Simulation summary

Mg$_{4}$Ca$_{3}$Si$_{4}$(1 0 0) (Immm) by PET-MAD => transition-state energy E$_{TS}$ for dissociative adsorption of H$_{2}$ (ML force field for both relaxation and energies) 0.17 eV, MLIP energy of adjacent coadsorbed H$_{2}$ fragments (MLIP-relaxed structures) -0.42 eV
Mg4Cu3Bi4 (P-4m2) by a learned potential, which relaxed it where DFT didn't => V (MLIP-relaxed) 22.32 Å^3/atom, ΔE$_{f}$ (MLIP-only relaxation) -0.177 eV per atom, energy above hull after MLIP-only relaxation 17 meV atom⁻¹
CuGaO$_{2}$ with 10^15 strontium dopant atoms per cubic centimetre, synthesized at 900 °C with the anion share set to 0.9 and the copper share to 1 by VASP (PBEsol with hybrid band edges) => base-10 logarithm of the compensating charge per cubic centimeter 19.39
Pr$_{2}$La$_{2}$O$_{4}$Se$_{3}$ (Amm2) by HSE06 hybrid DFT (remark: 4f levels left out) => calculated min. direct gap 2.38 eV
B2 MgLi(3 1 0) (Pm-3m) by r2SCAN+rVV10 => surface energy σ 0.81 J/m^2
F–Si–Si–CN surface dimer under +1% strain by DFT (PBE) => energy cost of strain and steric crowding 0.36 eV per dimer, electron removal energy 7.60 eV
ScB$_{6}$S$_{4}$(01-12) (R-3) by r2SCAN meta-GGA => surface energy σ 0.87 J/m^2
tin(IV) fluoride (Fdd2) by r2SCAN+rVV10 => calculated min. direct gap 4.00 eV
wurtzite BAs (P63mc), gap: HSE06, wavelength: 589, thickness: 500 by r2SCAN meta-GGA => calculated Kane energy E$_{P}$ of the lowest direct interband transition 0.00 eV
calcium silicon nitride (Pna2$_{1}$) by r2SCAN+U, at the ground state's structure => Eu²⁺ 5d level depth below the CBM (est.) 0.85 eV
Li$_{2}$CsCl$_{3}$ (I4/mmm) by r2SCAN+rVV10 => energy gain upon hole self-trapping 1.01 eV, self-trapped hole (STH) level above E$_{v}$ 2.88 eV
ThCaGe$_{3}$ (Pmma) by r2SCAN meta-GGA => magnetic moment per atom 0.00 Bohr magnetons per atom
BaIr2Sn2 (I4/mmm), no spin by DFT (PBE) => volumetric mass density 10.49 g/cm³, energy of cohesion 4.97 eV per atom, electronic density of states at the Fermi level N(E$_{F}$) 0.49 per eV per atom
ScHF (R-3m) by vdW-DF-cx => volumetric mass density 3.19 g/cm³, decomposition energy ΔE$_{d}$ (compound minus competing phases) 48 meV atom⁻¹, electronic density of states at the Fermi level N(E$_{F}$) 0.24 per eV per atom
Li2BeSiO4 (C2221) by r2SCAN meta-GGA => volumetric mass density 2.65 g/cm³, energy of cohesion 5.70 eV per atom; vs measured: Li2BeSiO4 (liberite, Pc): density = 2.69 g/cm³ (measured specific gravity)
1.65-µm-thick Al$_{3}$GaAs$_{4}$ layer doped at 1 × 10¹⁵ cm⁻³ by band-to-band tunnelling in the simulated diode, from HSE06-matched PBE bands (remark: an upper limit) => decimal logarithm of the current density due to tunnelling at breakdown -20 A/cm²
NbPS (Immm) by r2SCAN meta-GGA => magnetic moment per atom 0.00 Bohr magnetons per atom
hydrogen in rhodium with 8 ppm added iridium under an applied +1.2 GPa at 135 °C by DFT (PBE) (remark: positive pressure is hydrostatic tension) => migration energy barrier 0.471 eV, E$_{b}$ of the trap -0.0124 eV
BaThO3 (Pnma) by r2SCAN+rVV10 => formation enthalpy -3.68 eV per atom
Hg3(BO3)2 (R-3c) by r2SCAN meta-GGA => magnetic moment per atom 0.00 Bohr magnetons per atom
zinc-doped CuI with a dopant concentration of 10^16 cm⁻³, grown at 350 °C and anion share 0.7 by VASP (PBEsol with hybrid band edges) => log₁₀ of the free-hole density n$_{h}$ in cm⁻³ 19.07, acceptor transition level relative to the VBM 0.150 eV
GaP incorporating 30% GaAs and 10^18.7 zinc atoms per cm³, grown at 1000 °C with anion share 0.8 under a hydrogen pressure of 10^−1 bar and subsequently heat-treated at 550 °C by our DFT code (r2SCAN) => log₁₀ of the free-hole density n$_{h}$ in cm⁻³ 18.67, acceptor transition level relative to the VBM 0.0368 eV, supersaturation (μ − μ$_{sat}$) -0.801 eV
Sn$_{3}$NiBa (I4mm) by DFT (PBE) => volume 26.2 Å^3/atom
InKClF$_{3}$ (Cmcm) by r2SCAN+rVV10 => volume 21.1 Å^3/atom